Computed values

hydroxylated rutile SnO2(110), with 4.7 terminal OH and 4.7 bridging OH per nm², after adsorbing 3.1 HCl per nm² (lateral cell area of 1.29 nm²) was studied in r2SCAN+rVV10 (remark: sensitive to the slab's thickness), where its mean Bader charge before the modification (surface Sn bonded to 1 Cl of the added atoms) equals 2.60 e, its mean Bader charge after the modification (surface Sn bonded to 1 Cl of the added atoms) equals 2.54 e, its mean length of the intact back bonds to O before the modification (surface Sn bonded to 1 Cl of the added atoms) equals 2.078 Å and its mean length of the intact back bonds to O after the modification (surface Sn bonded to 1 Cl of the added atoms) equals 2.074 Å.
Within optB88-vdW//rev-vdW-DF2, IrCp(CO)2 adsorbed on Si-terminated IrSi(011) (axes b < a < c) (remark: the same calculation in rev-vdW-DF2 missed its lab check) is found to have an adsorption energy (negative if bound) of -2.04 eV and a formation energy (against Ir(s), CH4(g), H2O(g) and H2(g)) of 8.08 eV.
Within hybrid DFT (HSE06), a V_O-V_O pair in monoclinic HfO₂ (space group P2₁/c, monoclinic) (charge -1, spin 1/2, on the O site with 4 Hf at a mean 2.20 Å and the O site with 4 Hf at a mean 2.20 Å, about Ci symmetry, nucleus: Hf with 6 O at 2.04 to 2.26 Å, 3.32 Å from the atom with the most spin, mean of 2 alike) (remark: hardly checked against measurements for such a metal; the orbital term is left out, and may be large; the isotropic part lacks core polarization) is found to have a principal ¹⁷⁷Hf hyperfine value (smallest in size) of -7.33 MHz, a principal ¹⁷⁷Hf hyperfine value (middle in size) of -14.5 MHz and a principal ¹⁷⁷Hf hyperfine value (largest in size) of -17.4 MHz.
an O vacancy with added NH near the interface of amorphous Al2O3 on amorphous InGaZnO4 (5.1 Å into the amorphous Al2O3 from interface 1) was studied in HISS (remark: one site in one model; a metastable level in HSE06; the passivant doesn't stay bonded at the defect; the same calculation in HSE06 missed its lab check), where its transition level above valence band of amorphous InGaZnO4 (+2/+1) equals 2.13 eV and its transition level above valence band of amorphous InGaZnO4 (+1/0) equals 1.13 eV.